formula; case; theory; remark; lattice thermal conductivity κL at 200 K [W/(m K)]; lattice thermal conductivity κL at 400 K [W/(m K)]; lattice thermal conductivity κL at 600 K [W/(m K)]
rock-salt magnesium oxide; vanadium replacing magnesium, neutral charge state, spin moment 3 μB, defect density 1×10²⁰ cm⁻³; HSE06 (partly with r2SCAN force constants) + T-matrix and Boltzmann transport; "the same calculation in r2SCAN missed its lab check; leaves out scattering by the defect's spin or reorientation"; 78.2; 36.5; 23.1
beta-silicon nitride; boron at an interstitial site (Bᵢ), charge state +1, free-carrier scattering neglected, defect concentration 1 × 10²⁰ cm⁻³, directionally averaged; PBEsol (partly with r2SCAN force constants) + T-matrix and Boltzmann transport; "the same calculation in r2SCAN missed its lab check on dopants that give free carriers; the defect's scattering is probably a little low; this method makes the pure crystal's conductivity far too high"; 122; 65.9; 45.9